First-principles data

We ran MACE-MPA-0 (machine-learned potential) on the (010) face of InGa3N3As in Cm, monoclinic (5.2 Å film) and found that its surface energy is 0.56 J/m2.
We ran mBEEF on the (11-20) surface of ZnGa4As4S in R3m (7.9 Å film) and found that its ionization potential is 5.54 eV.
We ran optB86b-vdW on a (010)-cut slab of SrAu2AgGe (about 9 Å thick ({100} on the underlying tetragonal axes)) and found that its density of states within about 0.2 eV of the Fermi level is 0.442 states/eV per atom.
When a substitutional Ga impurity at the Au site in YAuAl in Pnma, orthorhombic (1 in 8) is calculated with DFT (r2SCAN), the density of states within about 0.4 eV of the Fermi level is 0.456 states/eV per atom.
We ran DFT (r2SCAN) on the (110) face of Ca5PdAg4 in P4/mmm, tetragonal (5.1 Å film) and found that its mean distance to the nearest neighbour is 2.934 Å, its distance between the film's outermost nuclei is 2.953 Å and its shortest distance between two atoms is 2.820 Å.
We ran optB88-vdW on a substitutional Hg impurity at the Al site (13-fold site) in Ti6Ir7Al16 in Fm-3m, cubic (1 in 16) and found that its density of states within about 0.4 eV of the Fermi level is 0.568 states/eV per atom.
When a neutral Mg vacancy in MgNiIn5 in P4/mmm, tetragonal (28-atom cell, from the pure elements) is calculated with DFT-PBEsol, the formation energy is 0.26 eV.
When the (110) face of Rb2PdF3Br in Amm2, orthorhombic (7.2 Å film) is calculated with HISS (remark: doubtful: the cells may differ in a second way, such as a distortion that only some of them made, so their differences needn't come from the stated change), the calculated smallest direct gap is 4.505 eV.
When Ba2Bi2NiTe2O12 in R-3, rhombohedral is calculated with hybrid DFT (HSE06), the formation energy is -1.64 eV/atom.
We ran r2SCAN+D4 on a neutral Cu vacancy in Cu2TeBr6 in R-3, rhombohedral (36-atom cell) and found that its net spin moment of the cell is 1 μB and its largest spin moment on one atom is 0.207 μB.
We ran DFT (r2SCAN) on YRuZn2 in I4/mmm, tetragonal and found that its density of states within about 0.2 eV of the Fermi level is 0.348 states/eV per atom and its mean Fermi velocity is 6.455 10⁵ m/s.
When Ru2AgCuNi2 in Pm, monoclinic is calculated with HSEsol (remark: doubtful: it includes the strain energy of another functional's geometry), the energy of mixing from Ru2AgCu3 and Ru2AgNi3 in the Amm2 structure is -1.654 meV/atom.
When the (100) surface of Fe4CoPt3 in I4/mmm (9.4 Å film) is calculated with DFT (r2SCAN), the density of states within about 0.2 eV of the Fermi level is 0.832 states/eV per atom, the spin polarisation near the Fermi level is -65.90 % and the largest spin moment on one atom is 3.389 μB.
We ran MACE-MPA-0 (machine-learned potential) on InGa2B2Sb5 in R3m, rhombohedral and found that its shear modulus (Hill average) is 22.41 GPa, its Young's modulus (Hill average) is 59.07 GPa, its elastic constant C11 is 76.80 GPa, its elastic constant C12 is 32.40 GPa, its elastic constant C13 is 41.15 GPa and its elastic constant C33 is 116.8 GPa.
When PtBiSe in P213, cubic is calculated with r2SCAN+SOC, the density of states within about 0.4 eV of the Fermi level is 0.435 states/eV per atom.
When the (110) face of Ta3NbC in C2/m, monoclinic (6.3 Å film) is calculated with HSE12s, the density of states within about 0.2 eV of the Fermi level is 0.623 states/eV per atom.
We ran DFT (r2SCAN) on Ru2Si in Pnma, orthorhombic and found that its calculated band gap is 0.00 eV.
When a sheet of Sn5S8Se2 in C2/m (1 layer) is calculated with DFT (LDA), the electron affinity is 5.49 eV.
When the (110) face of Ta2S3 in P21/m, monoclinic (8.6 Å film) is calculated with DFT-PBEsol, the surface energy is 1.73 J/m2.
We ran hybrid DFT (HSE06) on PoGa2Se4 in I4/m and found that its formation energy is -0.55 eV/atom.
When a free-standing 2D crystal of SnTiNb2S8 is calculated with GFN1-xTB (tight binding), the density of states within about 0.4 eV of the Fermi level is 0.643 states/eV per atom.
When a substitutional Au impurity at the Pd site (next to 2 Mg and 10 Pd) in MgPd5 in R32, rhombohedral (1 in 20) is calculated with DFT (r2SCAN), the density of states within about 0.4 eV of the Fermi level is 1.146 states/eV per atom.
When a neutral Ne interstitial in BaOsTeO6 in P312, trigonal (27-atom cell) is calculated with hybrid DFT (HSE06), the calculated gap between filled and empty levels is 1.278 eV, the net spin moment of the cell is 6 μB and the largest spin moment on one atom is 1.581 μB.
When Sc10Sb3As3 in P-62m is calculated with hybrid DFT (HSE06), the density of states within about 0.4 eV of the Fermi level is 0.593 states/eV per atom.